First-principles data

Compound	Symmetry	System	Method	Remark	Result
rhombohedral ordered SnS0.2Te0.8	R-3m	-	MACE-MPA-0 (machine-learned potential)	-	V/N 31.1 Å^3/atom
cubic iridium oxide (IrO2)	Pa-3	(001)-plane biaxial strain: -1.5%	mBEEF	-	D(E) averaged from about 0.4 eV below to about 0.4 eV above EF 0.618 states/eV per atom
tetragonal MgSn5O6	P4mm	biaxially strained by +2% in the (001) plane, cell otherwise fixed	r²SCAN+D3(BJ)	-	average nearest-neighbor distance 2.177 Å; smallest first-neighbour distance of magnesium 1.987 Å; maximum first-shell bond length around magnesium 1.987 Å
orthorhombic BaBi2O4	Cmcm	-	DFT (r2SCAN)	-	direction-averaged hole mass mh (harmonic mean) 1.332 m0
monoclinic HgSb2SeSCl2	Cm	(100)-plane biaxial strain: -2%	DD-RSH-CAM	doubtful: the step to a band edge, which was taken from another method's bands, may not hold here	computed E_gap 1.69 eV
tetragonal Ta4Mo3	I4/mmm	uniaxial strain ε = +1% along [100]	EAM (force field)	-	V/N 17.0 Å^3/atom
tetragonal CrHfF6	I4/mmm	AFM, alternating (110) planes	SCAN+rVV10	-	largest single-site spin moment (m_max) 3.753 Bohr magnetons
monoclinic C2H8N2	P2_1/c	under 2 GPa pressure	r²SCAN+D3(BJ)	doubtful	direction-averaged hole mass mh (harmonic mean) 1.086 m0
rhombohedral RaSrSTe	R3m	-	DFT-PBEsol	-	elastic-constant Debye temperature TD 199.2 K
Ti6O	P-31m	-2.4% biaxial strain in the (11-20) plane	DFT (r2SCAN)	doubtful	E(ε) − E(0) 14.36 meV/atom
tetragonal CaAuZn2Ga	I4mm	-	PET-OMat-S (machine-learned potential)	-	elastic stiffness coefficient c44 17.72 GPa; polycrystalline Poisson's ratio ν (Hill average) 0.390; vL (polycrystal) 3.426 km s⁻¹; isotropic aggregate VS 1.454 km s⁻¹; elastic-constant Debye temperature TD 179.7 K
hexagonal Zr5BSn3	P6_3/mcm	uniaxial strain ε = -0.5% along [1-100]	DFT-PBEsol	-	D(E) averaged from about 0.4 eV below to about 0.4 eV above EF 0.586 states/eV per atom; E(ε) − E(0) 0.367 meV/atom; uniaxial tensile stress (negative in compression) -1.079 GPa
tetragonal Rb2NbBr4I2	I4/mmm	-	PBEsol+DMFT	-	computed E_gap 0.00 eV
monoclinic Sc2In2Al3N7	Cm	-	DFT (r2SCAN)	-	computed direct gap Eg,dir 2.610 eV
TcPdO4	P21/c	+3% biaxial strain in the (001) plane	PBEsol+DMFT	-	maximum dynamically screened moment of a d shell in the paramagnetic state 0.585 Bohr magnetons; maximum instantaneous local moment of a d shell 1.812 Bohr magnetons; quasiparticle mass renormalisation 1.582
monoclinic ZrSnS2Se2	Cm	-	DFT-PBEsol	-	V/N 24.5 Å^3/atom